First-principles data

Task: estimate the HSE06 on r²SCAN geometries result for an O atom (neighbours Ga at 1.83 Å (which has 3 O), Ga at 1.85 Å (4 O), Zn at 1.92 Å (4 O); 2.79 Å from the defect) at an O vacancy (charge +1; the missing O was bonded to 1 Ga and 3 Zn; nearest metals Ga at 1.6 Å, Zn at 2.0 Å, Zn at 2.2 Å, Zn at 2.3 Å and Zn at 3.2 Å) in a-GaZnO (Ga:Zn = 1:2) (remark: not checked against measurements; a learned potential made the glass; this form is never the stable one in HSE06).
Answer: ¹⁷O isotropic hyperfine coupling constant -64.4 MHz, smallest-magnitude ¹⁷O A-tensor principal component -56.1 MHz, intermediate-magnitude principal component of the oxygen-17 hyperfine interaction -56.7 MHz and largest-magnitude principal component of the oxygen-17 hyperfine interaction -80.4 MHz

Q: What does CCSD(T)//ωB97X-D3(BJ) give for the gas-phase dissociative ionization e⁻ + AlCl(NHtBu) → AlCl⁺ + NHtBu + 2 e⁻ (remark: not checked against measurements)?
A: The thermochemical onset at 0 K is 11.48 eV.

Task: estimate the HSE06 ΔSCF on r²SCAN+rVV10 geometries result for a surface Al atom (bonded to 5 O; 1.4 Å below the adsorbate-free surface's top heavy atom) beside the adsorbed product of the step O-H* + WF6 → O-WF5* + HF on hydroxylated α-Al2O3(0001), with 15.3 bridging OH per nm² (coverage 0.73 per nm²) (remark: its lab check passed, but had no case like this; the product may have lower forms).
Answer: aluminum 2p3/2 core-electron binding energy shift (ΔCEBE) from the same level in the substrate 0.41 eV

Task: estimate the ωB97M-V//r²SCAN+rVV10 result for the etch step (*CH2)2(*O)SiF + H2O(g) → (*CH2)(*O)SiF(OH) + *CH3 (H2O breaking the Si-C back bond; CH2 in place of two of the site's O neighbours) on OH-terminated α-cristobalite SiO₂(101) (4.9 single silanols/nm²) (in-plane supercell area: 1.63 nm2) (remark: not checked against measurements).
Answer: energy of adsorption before the reaction step (negative if bound) -0.55 eV and reaction energy ΔEr from the isolated reactants to the product -0.56 eV

Task: estimate the DFT (r2SCAN) result for an O atom (bonded to 1 Ga and 3 Zn; 3.22 Å from the defect) at an O vacancy holding one H (charge -1; as H on metal; the missing O was bonded to 2 In and 1 Ga; nearest metals Zn at 1.5 Å, In at 1.9 Å, Zn at 2.1 Å, Zn at 2.6 Å and Ga at 3.0 Å) in amorphous phase of InGaZnO₄ (270 K/ps quench) (remark: such values missed their lab check; a learned potential made the glass; metals trap two of the electrons, and in HSE06 such forms are almost never as stable as charge +1; includes a lasting rearrangement of the glass).
Answer: NQCC C_Q for ¹⁷O -2.32 MHz and asymmetry parameter of the nuclear quadrupole interaction 0.31

Q: What does hybrid DFT (HSE06) give for a Ru dopant on an Al site in ordered Sc₀.₁₂₅Al₀.₈₇₅N [Cm, no. 8] (atomically ordered alloy, substitution at the 2a Wyckoff site, 4 neighbouring N atoms, average site–N distance 1.91 Å)?
A: The FWHM at 300 K of the luminescence from electron capture by a centre of charge +1 is 0.64 eV.

Q: What does transition-state theory on r²SCAN+rVV10 give for the reaction C3H9OSi* + H2O → C3H10OSi + OH* at a full inhibitor layer of methoxytrimethylsilane (bound by SiMe3(OMe) + H* → SiC3H9* + CH4O; 2.5 per nm²) on amorphous HfO₂ with 6.7 OH/nm² (1.19 nm² slab cell, gas phase at 10 Pa) (remark: this method missed its lab check on layers' densities and losses; one patch of a glass that a learned potential made)?
A: The kB T² d ln k/dT for the reaction from the adsorbed state at 250 °C is 0.97 eV, the log10 of the first-order pre-exponential factor for reaction of the adsorbed species in s⁻¹ at 250 °C is 12.4, the base-10 logarithm of the unimolecular rate constant from the adsorbed state in s⁻¹ at 250 °C is 3.0, the log10 kr (reverse reaction, kr in s⁻¹) at 250 °C is 9.5, the Arrhenius activation energy for product desorption into the gas phase at 250 °C is 0.55 eV and the log10 A (s⁻¹) for desorption of the gaseous product at 250 °C is 17.1.

Q: What does DFT (LDA) give for Sr-doped polar orthorhombic ZrO₂ (Pca2₁) with Sr on 3.12% of cation sites and charge-compensating vacancies on 1.56% of O sites ((001) film with εxx = εyy = -2% in the film plane, one Zr₃₁SrO₆₃ SQS supercell, homogeneous reversal, former spacer layers carrying the polarization afterwards and former polar layers acting as spacers) (remark: the same calculation in r2SCAN+rVV10 missed its lab check; real films switch at far lower fields)?
A: The Ec (intrinsic, max. path slope, forward) is 10.2 MV/cm and the theoretical intrinsic coercivity from the steepest slope of the polarization-reversal path, backward is 7.1 MV/cm.

Q: What does PBEsol + transition-state theory with r²SCAN vibrations give for the Al adatom on the Al/Lu-terminated L1_2 Al₃Lu(111) surface (without surface reconstruction) (remark: the same calculation in r2SCAN missed its lab check on pure metals' adatoms; this ideal face wouldn't be stable in equilibrium)?
A: The log10 of the single-defect diffusivity in cm² s⁻¹ at 300 °C is -7.4.

Q: What does DFT (r2SCAN) give for selenium replacing nitrogen at the prismatic stacking fault on the (11-20) plane in AlN (aluminium nitride) [P6₃mc, no. 186] (displacement vector 1/2[1-101], charge state +1) (remark: not checked against measurements)?
A: The ΔE_seg (site adjacent to the fault plane, nearest position, negative = segregation favored) is -0.627 eV.

Task: estimate the ωB97M-V//ωB97X-D3(BJ) result for the gas-phase dissociation In(C5Me5)Me⁺ → InMe⁺ + C5Me5 (remark: not checked against measurements).
Answer: D(0 K) 2.98 eV

Q: What does r²SCAN+rVV10 give for La-doped layered hexagonal Al₀.₈₃Sc₀.₁₇N (2.08% of cation sites, layers held flat) (fully relaxed Al₃₉Sc₈LaN₄₈ supercell, one special quasi-random structure)?
A: The cell volume per cation is 21.07 Å3 and the c/a axial ratio is 1.259.

Q: What does r²SCAN+rVV10 give for an adsorbed Mo monomer at a type-B step (triangular microfacet) on Ru(0001) (remark: this method missed its lab check on metal adatoms; the slab's magnetism may be an artefact)?
A: The adsorption energy of the adatom attached to the step from the lower terrace, free-atom reference (negative = bound) is -5.469 eV.

Q: What does DFT (r2SCAN) give for an O atom (bonded to 1 In, 1 Ga and 1 Zn; 2.18 Å from the defect) at interstitial H (charge +1; as a hydroxyl; nearest metals Ga at 2.3 Å, Zn at 2.4 Å, Ga at 2.5 Å, Ga at 2.9 Å and In at 3.3 Å) in amorphous In-Ga-Zn oxide (In:Ga:Zn = 2:1:2) (remark: not checked against measurements; a learned potential made the glass; includes a lasting rearrangement of the glass; without the cell's charged background, about 0.2 eV higher per unit of positive charge; with the core hole its sign may differ)?
A: The initial-state O 1s core-level binding energy shift relative to the O average in the defect-free film is -0.29 eV and the O 1s binding energy shift in the initial-state approximation, relative to the same atom without the defect is 0.04 eV.

Q: What does r²SCAN + Boltzmann transport give for LuGe2 [Cmcm] (remark: this method missed its lab check)?
A: The phonon-limited electrical resistivity along a at 373 K is 28.2 μΩ cm, the b-axis phonon-limited resistivity at 373 K is 58.8 μΩ cm, the ρc(373 K), phonon-limited is 21.0 μΩ cm and the directionally averaged electron-phonon resistivity at 373 K is 30.0 μΩ cm.

Task: estimate the PBE0-D3(BJ)/SMD//B3LYP-D4 result for the aqueous cleavage of the Ga-O bond of [Ga(OH)3-OSi(OH)3]⁻ (a cluster model of a silicate of Ga) by F⁻ (3 further explicit waters, etchant at 1 mol/L, a path on which the metal first binds the new group) (remark: this method missed its lab check; continuum solvation is poor at so high a charge; includes the metal's uptake of water; the metal may hold too few waters; forms with a further bridge, which can be much lower, were left out).
Answer: Gibbs energy change ΔG for forming the prereaction complex from the separated reactants at 25 °C 15.1 kJ mol⁻¹, relative Gibbs energy of TS1 (Ga-F formation, 25 °C, separated reactants taken as zero) 36.9 kJ mol⁻¹, Gibbs free energy change from the separated reactants to the bond-intact intermediate bearing a new non-water ligand on the metal center at 25 °C 36.8 kJ mol⁻¹, Gibbs free energy change ΔG on going from the separated reactants to the second TS (Ga–O scission) at 25 °C 59.1 kJ mol⁻¹ and free energy of the product complex with respect to the isolated reactants at 25 °C 42.4 kJ mol⁻¹

Task: estimate the HSE06 on r²SCAN+rVV10 geometries result for single-layer GeS with the SnS-type structure (biaxial strain ε = +1%, relaxation started from a polar configuration) (remark: not checked against measurements).
Answer: vacuum-aligned VBM at Γ (upper-side vacuum) -5.578 eV and E_CBM(0.77 Γ→Y) − E_vac (top side) -3.112 eV

Task: estimate the CCSD(T)//ωB97X-D3(BJ) result for the gas-phase dissociative electron attachment e⁻ + TaH2F2 → TaH2F⁻ + F (remark: not checked against measurements; a ground state's spin is unsure).
Answer: thermochemical onset at 0 K 6.00 eV

Q: What does rev-vdW-DF2 give for the band of the rock of CH3 bonded to N (mixed with the antisymmetric Hf-N stretch of N bonded to two C and Hf; the 3rd highest in wavenumber of 3 such; 2 modes per cell) at the reacting site after the step N-H* + Hf(NMe2)4 → N-Hf(NMe2)3* + HNMe2 on (0001) surface of β-Si₃N₄ bearing 6.0 NH₂ and 6.0 NH per square nanometer (slab model with a cell area of 1.5 nm²) (remark: not checked against measurements; the product may have lower forms)?
A: The surface-normal component of the infrared intensity per cell is 9.3 km/mol.

Q: What does rev-vdW-DF2 give for decomposition of adsorbed Co(CH₂CHCH)(CO)₃ to adsorbed Co(CO)₃ and adsorbed CH₂CHCH on Al/Co-terminated CoAl(110) (remark: this method missed its lab check; the program warned about an electronic state)?
A: The ETS − EIS, with the adsorbed reactant as initial state is 0.03 eV.

Q: What does DFT (r2SCAN) give for an O atom (bonded to 2 In and 2 Zn at 1.98 to 2.27 Å) in amorphous In-Ga-Zn-O (In:Ga:Zn = 5:1:6) (melt-quench model no. 4, without defects) (remark: such values missed their lab check; a learned potential made the glass)?
A: The NQCC C_Q for ¹⁷O is 2.49 MHz and the asymmetry parameter of the nuclear quadrupole interaction is 0.22.

Q: What does r²SCAN ΔSCF on r²SCAN+rVV10 geometries give for a surface Al atom (bonded to 6 Ru and 4 Al, and to As of the adsorbate; level with the adsorbate-free surface's top heavy atom) beside reacted AsH3 (split into AsH (on Al and Ru) and 2 × H (on Ru)) on bare (110) face of RuAl (at a coverage of 1.00/nm²) (remark: its lab check passed, but had no case like this; other products may be lower)?
A: The aluminum 2p3/2 core-electron binding energy shift (ΔCEBE) from the same level in the substrate is 0.42 eV, the initial-state component of the Al 2p3/2 binding energy shift with respect to the substrate line is 0.57 eV and the screening component of the substrate-referenced aluminum 2p3/2 binding-energy shift is -0.15 eV.

Task: estimate the PBEsol on rescaled r²SCAN geometries result for a freestanding nanowire (growth direction [2-1-10], diameter 0.58 nm) of Pd₂Si (dipalladium silicide) [P-62m, no. 189] (wire stoichiometry Pd₈Si₄, 12 atoms in the 1D unit cell) (remark: partly reconstructed from the ideal cut).
Answer: smeared DOS at EF (Fermi level inside the gap) 0.691 states/(eV atom)

Q: What does r²SCAN + harmonic transition-state theory give for a Si dangling bond (backed by two Si and one Ge, a centre of the Pb family) near the interface of SiO₂ on biaxially strained Si₀.₇₅Ge₀.₂₅(001) (in-plane lattice constant of Si) (0.9 Å into the Si0.75Ge0.25 from interface 1, total charge +1, reaction: Si-H → bare Si + H in a nearby bond) (remark: one path at one site in one model; more than one step, with one saddle converged; the products have a lower arrangement; only H's modes are counted; no tunnelling; the same calculation in HSE06 missed its lab check)?
A: The deuterium kinetic isotope effect (kH/kD) for the backward reaction at 125 °C is 2.0 and the deuterium kinetic isotope effect (kH/kD) for the backward reaction at 400 °C is 1.7.

Q: What does r²SCAN with HSE06 band edges give for a Sn dopant on a Li site in LiNbO3-type lithium metatantalate (remark: the host's gap is unsure)?
A: The (+3/+1) transition level above the valence band is 4.06 eV and the (+3/+1) transition level below the conduction band is 1.38 eV.

Task: estimate the r²SCAN+rVV10 result for wurtzite Al0.67Sc0.33N with In on 2.08% of the cation sites (stress-free, one quasi-random Al31Sc16InN48 cell, single domain) (remark: not checked against measurements).
Answer: piezoelectric coefficient e33 2.50 C m⁻², piezoelectric coefficient e31 -0.74 C m⁻², piezoelectric coefficient e15 -0.25 C m⁻² and e31,eff of a substrate-clamped thin film -2.34 C m⁻²

Task: estimate the DFT (r2SCAN) result for an In atom (bonded to 5 O; 3.59 Å from the defect) at an O vacancy holding one H (charge +1; as H on metal; the missing O was bonded to 3 In and 1 Ga; nearest metals Ga at 1.8 Å, In at 2.2 Å, In at 2.3 Å, In at 2.3 Å and In at 3.4 Å) in amorphous In-Ga-Zn oxide (In:Ga:Zn = 5:1:3) (remark: such values missed their lab check, which had only other elements; a learned potential made the glass).
Answer: C_Q(¹¹⁵In) -346 MHz and asymmetry parameter of the nuclear quadrupole interaction 0.40

Q: What does DFT (r2SCAN) give for a N interstitial defect in Re-Al compound Re₂Al [I4/mmm, no. 139] (remark: not checked against measurements)?
A: The relative formation energy of N (most stable site = 0) under extreme Re-rich conditions, at which a native defect forms at no energy cost is 0.00 eV, the relative formation energy of N (most stable site = 0) under extreme Al-rich conditions, at which a native defect forms at no energy cost is 0.00 eV and the formation energy above that of the most favorable N site, for chemical potentials at the middle of their allowed range is 0.00 eV.

Task: estimate the hybrid DFT (HSE06) result for a Ti dopant on a Zr site in ferroelectric orthorhombic zirconium oxide (remark: this method missed its lab check on levels).
Answer: zero-phonon line (ZPL) for hole capture at q = -1 3.73 eV, reorganisation energy λ for hole capture by a centre of charge -1 1.11 eV, average phonon energy ⟨ħω⟩ for hole trapping at a defect of charge -1 69 meV, lower bound to the Huang-Rhys S factor for hole capture at a centre in charge state -1 16.2, classical barrier height Eb for nonradiative h⁺ capture at q = -1 1.54 eV and luminescence band maximum for radiative capture of a hole by the defect with charge -1 2.62 eV

Task: estimate the r²SCAN+rVV10 with HSE06 band edges result for a K dopant on a Mo site in 2H-molybdenum(IV) sulfide (at the chemical-potential limit giving the lowest formation energy, Δμ(K) = -2.29 eV, Δμ(Mo) = -2.79 eV (elemental references)) (remark: a lower state may be missing; not checked against measurements).
Answer: formation energy at the VBM for charge state -3 9.35 eV

Q: What does r²SCAN+rVV10 give for the reaction Si-Si + NH3 → Si-NH2 + H-Si of one molecule with one Si-Si bond in x = 1.5 composition of a-SiOₓ modeled by Si₄₄O₆₆ (lowest value found among bonds of this type) (remark: this method missed its lab check on reaction energies; the glass is a bond-switching model)?
A: The energy of reaction from the separated gas molecule and glass, negative when energetically favored is -1.65 eV.

Task: estimate the one-shot HSE06 on r²SCAN+rVV10 orbitals and geometries result for a freestanding GaN thin film with (10-10) orientation and 3 cation layers derived from the wurtzite structure (P63mc) (adsorbate-free) (remark: not checked against measurements; the k-mesh can miss a band edge).
Answer: ionization energy averaged over both surfaces 6.47 eV, Eea averaged over the two sides 3.67 eV and calculated energy gap (counting any surface states) 2.8 eV